Calculated properties

gas-phase reaction Ta(NtBu)(NEt2)3 + SiH4 → Ta(NtBu)H(NEt2)2 + SiH3(NEt2) by transition-state theory on r²SCAN-D4//ωB97M-V (remark: not checked against measurements) -> lg(k′/s⁻¹) at 200 °C and 100 Pa coreactant partial pressure, pseudo-first-order -5.5, lg(k′/s⁻¹) at 300 °C and 100 Pa coreactant partial pressure, pseudo-first-order -4.3, lg(k′/s⁻¹) at 400 °C and 100 Pa coreactant partial pressure, pseudo-first-order -3.5
an O vacancy holding one H in amorphous Ga-Zn oxide (Ga:Zn = 2:1) by HSE06 (remark: a learned potential made the glass; not checked against measurements) -> standard deviation among sites of the lowest single-hop barrier for hydrogen hopping from a metal to a hydroxyl, charge state +1 0.32 eV, standard deviation over sites of the lowest single-hop migration barrier for H moving between metal atoms, charge state +1 0.65 eV
zinc-blende SiGe (space group F-43m), interstitial H next to interstitial H, an ordered alloy, charge 0, C2v symmetry by r2SCAN -> H-H bond distance at the defect in a 64-site cell with one k-point 0.763 Å, total spin magnetic moment 0 μ_B
the reaction Pt(CH3)(cod)* → Pt(cod)* + CH3* on Si-terminated PtSi(011) (axes b < a < c), cod: 1,5-cyclooctadiene by harmonic transition-state theory on rev-vdW-DF2 (remark: this method missed its lab check on barriers) -> base-10 logarithm of the forward reaction rate constant in s⁻¹ at 200 °C 8.8, base-10 logarithm of the forward reaction rate constant in s⁻¹ at 300 °C 9.4, base-10 logarithm of the forward reaction rate constant in s⁻¹ at 400 °C 9.8, log10 kb (s⁻¹ per site, unit coverages) at 300 °C -3.9
wurtzite-type AlN with boron substituted on 4.17% of the cation sites, (0001) film, εxx = εyy = +3%, single SQS cell (Al46B2N48), single ferroelectric domain by r²SCAN+rVV10 (remark: not checked against measurements) -> e33 2.13 C m⁻², e31 -0.41 C m⁻², e15 -0.03 C m⁻², effective piezoelectric stress coefficient e31,f of a clamped film -1.18 C m⁻²
B at the Mo/TiN coincidence phase boundary, (110) plane of Mo against the Ti-terminated (111) plane of TiN, one solute per 0.98 nm² of interface, lattice-matched at 14:13 surface cells with a 0.8° twist, mismatch strain of 0.2% and -2.7% taken up by TiN by r2SCAN (remark: not checked against measurements; an idealized interface, with no sites tried inside the TiN) -> segregation energy at the most stable site, relative to an interstitial site in bulk Mo (negative = favorable segregation) -1.94 eV
EtOH adsorbed on bare RuO2(110), undissociated, 0.85 molecules/nm² by r²SCAN+rVV10 (remark: the slab's magnetism is unchecked; the slab's magnetism is probably much exaggerated) -> deformation energy of the surface 0.11 eV, ΔE_def of the adsorbate 0.16 eV, interaction energy of adsorbate and substrate frozen in their adsorbed geometries -2.13 eV, nonlocal vdW term of the adsorption energy -0.38 eV
surface reaction SiH2N(CH3)2_ads → N(CH3)2_ads + SiH2_ads over W(110) by r²SCAN+rVV10//rev-vdW-DF2 (remark: not checked against measurements) -> reaction energy relative to isolated adsorbed species, without coadsorbate interactions -0.37 eV
gallium nitride, F-for-N substitution adjacent to a Ga vacancy (F_N–V_Ga), spin-polarized, total moment 1 μB at charge state 0 and 0 μB at charge state -1 by r2SCAN -> ΔQ (0/-1) 1.43 amu^½ Å, largest atom displacement on changing charge state, 0/-1 0.09 Å
NO adsorbate on Rh(111) by RPBE//rev-vdW-DF2 (remark: the same calculation in rev-vdW-DF2 missed its lab check on binding energies) -> harmonic Gibbs free energy of adsorption at 10 Pa and 200 °C -0.76 eV, harmonic Gibbs free energy of adsorption at 10 Pa and 300 °C -0.51 eV, harmonic Gibbs free energy of adsorption at 10 Pa and 400 °C -0.26 eV
atomic Si adsorbed on Si-terminated tetragonal MoSi2(112) precovered with 7.3 Si per nm², A = 1.24 nm² by rev-vdW-DF2 (remark: the surface itself rearranges; the layer rearranges into a lower form than its reference; the search may have missed a lower arrangement of the layer) -> Bader charge on the adsorbate (net) 0.09 e, work function change upon adsorption, ΔΦ -0.15 eV, upper end of the adsorbate's harmonic vibrational spectrum 264 cm⁻¹
Ga2O3 (amorphous), O atom (bonded to 3 Ga; 3.54 Å from the defect) at an O vacancy (charge +2; the missing O was bonded to 3 Ga; nearest metals Ga at 2.0 Å, Ga at 2.1 Å, Ga at 2.7 Å, Ga at 3.0 Å and Ga at 3.0 Å) by r2SCAN (remark: not checked against measurements; a learned potential made the glass; without the cell's charged background, about 0.2 eV higher per unit of positive charge; with the core hole its sign may differ) -> initial-state O 1s core-level shift (CLS) from the mean O binding energy in the defect-free film -0.52 eV, initial-state chemical shift of the O 1s XPS binding energy from the same atom's defect-free value 0.01 eV